Relaxed structures from a DFT study of B on Si's site near the interface of pseudomorphic Si0.75Ge0.25 on Si(001)

They can include metastable forms and reference structures, such as a clean host or a free molecule. Learned potentials proposed many of the starting structures, and made any amorphous part.

A periodic cell (BGe60Si419, charge -1), relaxed in HSE06:
480
Lattice="12.174 12.174 0 -12.174 12.174 0 0 0 32.9198" pbc="T T T"
Si -0.61 1.855 0.694
Ge -1.831 5.473 0.717
Si 1.83 6.683 0.71
Si -6.705 7.927 0.707
Si 5.469 7.927 0.707
Ge -3.054 9.136 0.715
Ge 9.12 9.136 0.716
Ge 0.63 10.307 0.692
Si -7.903 11.565 0.717
Si 4.269 11.566 0.717
Si -4.26 12.774 0.688
Si 7.915 12.773 0.688
Si -0.611 14.029 0.694
Si -9.137 15.205 0.712
Si 3.037 15.205 0.712
Si -5.495 16.463 0.69
Si 6.68 16.462 0.69
Ge -1.83 17.65 0.717
Si 1.829 18.858 0.71
Ge 0.63 22.482 0.692
Ge 0.013 0.026 2.092
Si -1.205 3.631 2.111
Si 2.406 4.849 2.063
Si -6.067 6.111 2.056
Si 6.106 6.111 2.057
Si -2.422 7.31 2.124
Si 1.232 8.477 2.112
Si -7.316 9.739 2.092
Si 4.856 9.739 2.091
Si -3.704 10.98 2.091
Si 8.47 10.98 2.092
Ge 0.012 12.2 2.092
Si -8.514 13.389 2.083
Si 3.658 13.389 2.085
Ge -4.864 14.618 2.086
Ge 7.31 14.618 2.087
Si -1.205 15.807 2.109
Si 2.405 17.023 2.063
Si -2.422 19.485 2.126
Si 1.231 20.652 2.113
Ge 4.249 5.497 3.444
Si -4.262 6.71 3.442
Ge 4.249 17.671 3.442
Si -4.263 18.885 3.442
Si -3.01 3.027 3.487
Si 0.603 4.275 3.466
Si -0.591 7.893 3.482
Si -9.134 9.137 3.472
Si 3.04 9.136 3.472
Si -5.503 10.353 3.47
Si 6.669 10.353 3.467
Ge -1.87 11.569 3.505
Ge 10.305 11.569 3.506
Si -10.309 12.786 3.473
Si 1.863 12.785 3.476
Si -6.706 13.971 3.467
Si 5.469 13.969 3.467
Si -3.011 15.205 3.483
Si 0.602 16.45 3.466
Si -0.592 20.07 3.486
Si 3.611 7.32 4.849
Si -4.874 8.515 4.798
Si 7.294 8.516 4.797
Si -1.199 9.708 4.836
Si -9.706 10.976 4.831
Si 2.468 10.974 4.832
Si -6.086 12.178 4.848
Si 6.088 12.176 4.847
Si 3.611 19.494 4.846
Si -1.199 21.885 4.842
Ge 1.21 2.436 4.88
Ge -3.639 4.88 4.863
Si 0.007 6.077 4.865
Si -2.457 13.42 4.904
Si 9.719 13.416 4.91
Ge 1.204 14.611 4.881
Ge -7.306 15.8 4.887
Ge 4.868 15.8 4.884
Ge -3.643 17.053 4.862
Si 0.003 18.251 4.866
Si 1.824 6.681 6.236
Ge -6.693 7.883 6.213
Ge 5.48 7.882 6.217
Ge -3.032 9.074 6.218
Ge 0.621 10.367 6.234
Si -7.914 11.62 6.211
Si 4.263 11.615 6.21
Si -4.289 12.818 6.234
Si 7.884 12.808 6.239
Si 1.822 18.857 6.232
Ge -3.04 21.251 6.215
Ge 0.623 22.551 6.239
Si -0.64 1.828 6.286
Si 3.029 3.052 6.299
Si -1.786 5.463 6.265
Si -0.649 14.004 6.288
Si 3.029 15.224 6.295
Si -5.467 16.427 6.277
Si 6.708 16.425 6.272
Si -1.792 17.639 6.265
Si 2.432 4.88 7.641
Si -2.438 7.243 7.641
Si 1.211 8.497 7.596
Ge -7.292 9.787 7.608
Ge 4.881 9.785 7.614
Ge -3.633 10.976 7.622
Ge 8.533 10.966 7.637
Si -8.517 13.402 7.635
Si 3.656 13.399 7.628
Si -4.874 14.615 7.636
Si 7.304 14.612 7.63
Si 2.427 17.053 7.634
Si -6.098 18.224 7.642
Si 6.081 18.224 7.635
Si -2.458 19.418 7.634
Si 1.208 20.673 7.591
Si 0.006 0.04 7.667
Si -1.21 3.652 7.656
Si -0.002 12.204 7.653
Si -1.23 15.828 7.662
Si 0.619 4.268 9.022
Si 4.261 5.443 9.012
Si -4.267 6.645 8.985
Ge -0.6 7.903 9.035
Ge 3.007 9.137 9.017
Si 6.706 10.335 9.033
Si -5.463 10.357 9.011
Si -1.797 11.576 9.036
Si 10.377 11.576 9.038
Si -10.334 12.826 9.021
Si 1.833 12.805 8.999
Si -6.701 14.036 8.997
Si 5.478 14.026 8.99
Si -3.067 15.215 9.028
Si 9.127 15.203 9.006
Si 0.61 16.442 9.012
Si 4.261 17.617 8.999
Si -4.275 18.818 8.994
Ge -0.621 20.09 9.012
Ge 3.003 21.321 9.011
Si 1.278 2.482 10.403
Si -3.682 4.842 10.364
Si 0.062 6.066 10.43
Ge 3.658 7.267 10.435
Ge -4.857 8.502 10.385
Ge 7.291 8.473 10.421
Si -1.218 9.762 10.423
Si -9.8 10.992 10.385
Si 2.375 10.987 10.381
Ge -6.058 12.203 10.387
Ge 6.118 12.198 10.389
Si -2.446 13.387 10.379
Si 9.737 13.389 10.38
Si 1.253 14.628 10.367
Si -7.308 15.818 10.409
Si 4.869 15.817 10.391
Si -3.727 17.023 10.397
Si 0.018 18.249 10.396
Ge 3.656 19.443 10.419
Si -1.227 21.935 10.424
Ge -1.846 5.508 11.745
Ge -1.867 17.683 11.744
Ge -0.575 1.803 11.755
Si 3.057 3.117 11.826
Si -6.676 7.874 11.805
Si -3.036 9.163 11.789
Si 9.129 9.154 11.79
Si 0.612 10.335 11.78
Ge -7.958 11.588 11.774
Ge 4.222 11.57 11.773
Si -4.226 12.81 11.8
Si 7.957 12.802 11.797
Ge -0.584 13.969 11.756
Si 3.045 15.226 11.767
Si 6.692 16.431 11.76
Si -5.534 16.471 11.819
Si 1.802 18.845 11.802
Si 0.603 22.517 11.778
Si 1.853 6.63 11.862
Si 5.487 7.811 11.862
Si -2.472 7.34 13.148
Si 1.257 8.516 13.128
Si -4.87 14.636 13.131
Si 7.341 14.634 13.133
Si 1.221 20.693 13.132
Ge -1.169 3.676 13.191
Ge -7.302 9.716 13.189
Ge 4.871 9.696 13.189
Si -3.648 10.976 13.159
Si 8.526 10.968 13.162
Si 0.014 12.128 13.168
Si -8.557 13.433 13.154
Si 3.616 13.411 13.153
Ge -1.226 15.832 13.185
Si 2.446 17.036 13.155
Si 6.097 18.236 13.164
Si -2.526 19.496 13.153
Si 0.014 24.31 13.171
Si 2.664 4.938 13.319
Si 5.88 5.993 13.327
Si -3.054 3.087 14.539
Si 0.727 4.284 14.512
B 4.265 5.477 14.533
Si -4.269 6.713 14.531
Ge -0.607 7.94 14.514
Si -1.821 11.555 14.523
Si 10.353 11.555 14.52
Si 1.84 12.717 14.523
Si -10.342 12.758 14.521
Ge 5.487 14.004 14.528
Ge -6.724 14.081 14.549
Si -3.097 15.254 14.542
Si 0.648 16.42 14.527
Si 4.263 17.651 14.53
Si -4.346 18.851 14.517
Ge -0.65 20.107 14.511
Si 3.042 9.027 14.572
Si 6.727 10.346 14.555
Si -5.454 10.384 14.557
Si 3.007 21.278 14.556
Si 3.729 7.081 15.747
Si -7.374 16.071 15.763
Ge 1.237 2.432 15.922
Si -3.658 4.896 15.908
Ge 0.035 6.063 15.933
Si -4.865 8.54 15.902
Si 7.306 8.507 15.906
Si -1.225 9.768 15.922
Si -9.745 10.948 15.9
Si 2.446 10.894 15.895
Si 6.085 12.145 15.922
Si -6.105 12.195 15.915
Ge -2.462 13.399 15.908
Ge 9.72 13.399 15.911
Ge 1.235 14.571 15.917
Si 4.874 15.854 15.922
Si -3.679 17.072 15.91
Ge 0.014 18.239 15.93
Si 3.656 19.469 15.907
Si -1.234 21.943 15.926
Si 1.926 6.69 17.249
Si 5.443 7.874 17.206
Si -9.056 15.274 17.241
Si -5.537 16.462 17.22
Si -0.612 1.833 17.31
Si -1.843 5.468 17.291
Si -6.692 7.924 17.262
Si -3.044 9.134 17.276
Si 9.122 9.126 17.273
Si 0.613 10.35 17.272
Si 4.25 11.543 17.266
Si -7.922 11.565 17.266
Si -4.304 12.776 17.301
Si 7.878 12.768 17.301
Si -0.62 13.999 17.312
Si 3.078 15.222 17.299
Si 6.7 16.451 17.276
Si -1.859 17.637 17.29
Si 1.862 18.874 17.306
Si 0.605 22.533 17.272
Si -0.001 0.002 18.648
Si 2.445 4.869 18.64
Si -6.085 6.1 18.636
Si 6.087 6.098 18.62
Si -2.432 7.306 18.637
Si 1.25 8.509 18.605
Si -7.308 9.744 18.631
Si 4.86 9.701 18.601
Si 8.513 10.944 18.646
Si -3.663 10.953 18.645
Si 0.001 12.166 18.647
Si -8.505 13.422 18.604
Si 3.662 13.377 18.636
Si -4.906 14.639 18.605
Si 7.296 14.615 18.64
Si -2.436 19.479 18.64
Si 1.222 20.707 18.639
Si -1.227 3.655 18.659
Si -1.231 15.827 18.654
Si 2.443 17.04 18.657
Si 0.614 4.268 19.998
Si 4.269 5.483 19.995
Si -4.259 6.702 20
Si -0.586 7.907 19.975
Si -9.128 9.14 20.001
Si 3.046 9.132 19.992
Si -5.485 10.344 20.003
Si 6.678 10.325 19.983
Si -1.831 11.56 20
Si 10.344 11.56 20.002
Si -10.333 12.804 19.978
Si 1.829 12.784 19.999
Si -6.697 14.004 19.995
Si 5.478 13.996 20.004
Si -3.073 15.219 19.987
Si 9.121 15.214 20.008
Si 0.604 16.438 20.004
Si 4.269 17.657 20.008
Si -4.268 18.873 19.994
Si -0.606 20.087 19.996
Si -1.209 9.729 21.347
Si -9.733 10.975 21.349
Si -2.448 13.393 21.349
Si 1.218 2.439 21.355
Si -3.657 4.872 21.361
Si 0.003 6.09 21.357
Si 3.653 7.305 21.356
Si -4.872 8.522 21.365
Si 7.3 8.518 21.361
Si 2.439 10.956 21.356
Si -6.087 12.178 21.357
Si 6.085 12.16 21.351
Si 9.735 13.386 21.363
Si 1.215 14.61 21.36
Si -7.304 15.831 21.358
Si 4.87 15.825 21.364
Si -3.659 17.046 21.355
Si 0.001 18.265 21.362
Si 3.652 19.484 21.362
Si -1.218 21.911 21.361
Si -0.608 1.826 22.717
Si 3.043 3.048 22.718
Si -1.825 5.48 22.717
Si 1.827 6.7 22.719
Si -6.697 7.914 22.726
Si 5.475 7.912 22.722
Si -3.037 9.127 22.716
Si 9.128 9.129 22.721
Si 0.609 10.348 22.715
Si -7.912 11.572 22.719
Si 4.261 11.566 22.72
Si -4.262 12.78 22.721
Si 7.909 12.772 22.718
Si -0.618 14.002 22.712
Si 3.04 15.221 22.722
Si -5.48 16.434 22.721
Si 6.695 16.433 22.725
Si -1.83 17.652 22.717
Si 1.826 18.874 22.723
Si 0.613 22.531 22.712
Si -0.001 0.002 24.081
Si -1.218 3.653 24.079
Si 2.433 4.872 24.08
Si 6.085 6.086 24.082
Si -2.435 7.303 24.081
Si 1.216 8.524 24.08
Si -7.305 9.744 24.081
Si 4.869 9.74 24.081
Si -3.648 10.954 24.079
Si 8.522 10.954 24.085
Si -0.005 12.176 24.075
Si -8.523 13.396 24.08
Si 3.651 13.393 24.08
Si -4.869 14.607 24.081
Si 7.303 14.602 24.079
Si -1.22 15.827 24.079
Si 2.433 17.047 24.083
Si 6.085 18.26 24.085
Si -2.437 19.477 24.08
Si 1.218 20.704 24.078
Si 0.607 4.263 25.442
Si 4.259 5.478 25.442
Si -4.26 6.694 25.443
Si -0.61 7.914 25.443
Si -9.131 9.135 25.441
Si 3.042 9.134 25.441
Si -5.477 10.347 25.441
Si 6.694 10.346 25.445
Si -1.826 11.567 25.444
Si 10.348 11.567 25.445
Si -10.349 12.787 25.442
Si 1.822 12.786 25.438
Si -6.696 14 25.441
Si 5.477 13.999 25.442
Si -3.044 15.216 25.442
Si 9.13 15.214 25.44
Si 0.606 16.437 25.442
Si 4.259 17.652 25.444
Si -4.261 18.867 25.443
Si -0.61 20.09 25.44
Si 1.217 2.439 26.805
Si -3.655 4.864 26.803
Si -0.002 6.088 26.805
Si 3.65 7.306 26.8
Si -4.868 8.521 26.802
Si 7.305 8.52 26.804
Si -1.218 9.74 26.804
Si -9.739 10.961 26.802
Si 2.433 10.961 26.801
Si -6.088 12.173 26.802
Si 6.084 12.173 26.804
Si -2.435 13.392 26.807
Si 9.74 13.392 26.808
Si 1.216 14.612 26.803
Si -7.305 15.826 26.802
Si 4.869 15.825 26.802
Si -3.655 17.04 26.804
Si -0.002 18.264 26.804
Si 3.65 19.481 26.8
Si -1.218 21.914 26.805
Si -0.607 1.83 28.169
Si 3.045 3.046 28.165
Si -1.83 5.474 28.165
Si 1.826 6.699 28.163
Si -6.696 7.91 28.159
Si 5.477 7.91 28.16
Si -3.044 9.133 28.166
Si 9.129 9.133 28.167
Si 0.61 10.35 28.163
Si -7.915 11.567 28.166
Si 4.257 11.568 28.166
Si -4.265 12.783 28.165
Si 7.909 12.783 28.165
Si -0.607 14.004 28.168
Si 3.044 15.219 28.165
Si -5.482 16.432 28.166
Si 6.692 16.431 28.166
Si -1.829 17.649 28.164
Si 1.826 18.873 28.163
Si 0.611 22.524 28.164
Si -1.218 3.654 29.535
Si 2.436 4.874 29.524
Si 6.078 6.084 29.524
Si -2.441 7.3 29.521
Si 1.221 8.525 29.526
Si -7.302 9.735 29.519
Si 4.871 9.736 29.518
Si -3.654 10.96 29.529
Si 8.52 10.96 29.529
Si -12.169 12.176 29.525
Si 0.005 12.176 29.525
Si -8.522 13.395 29.53
Si 3.652 13.395 29.53
Si -4.876 14.606 29.53
Si 7.298 14.605 29.53
Si -1.218 15.828 29.534
Si 2.436 17.048 29.524
Si 6.078 18.258 29.524
Si -2.441 19.475 29.522
Si 1.221 20.699 29.526
Si 0.616 4.265 30.89
Si 4.255 5.48 30.896
Si -4.273 6.697 30.881
Si -0.611 7.907 30.875
Si -9.12 9.125 30.887
Si 3.054 9.125 30.887
Si -5.484 10.35 30.886
Si 6.69 10.35 30.886
Si -1.823 11.574 30.883
Si 10.351 11.574 30.884
Si -10.345 12.783 30.892
Si 1.828 12.784 30.892
Si -6.7 14.001 30.9
Si 5.473 14.001 30.901
Si -3.05 15.214 30.89
Si 9.124 15.213 30.891
Si 0.616 16.439 30.889
Si 4.255 17.654 30.897
Si -4.273 18.871 30.881
Si -0.611 20.082 30.875
Si -3.68 4.867 32.236
Si 0.019 6.097 32.245
Si -4.9 8.515 32.24
Si 7.273 8.516 32.241
Si -1.221 9.735 32.218
Si -9.699 10.96 32.24
Si 2.475 10.961 32.239
Si -3.68 17.041 32.237
Si 0.019 18.272 32.244
Si -1.221 21.909 32.219
Si 1.22 2.438 32.254
Si 3.649 7.304 32.266
Si -6.088 12.171 32.258
Si 6.085 12.171 32.259
Si -2.431 13.393 32.258
Si 9.743 13.392 32.259
Si 1.22 14.612 32.254
Si -7.318 15.828 32.263
Si 4.856 15.828 32.264
Si 3.649 19.478 32.266
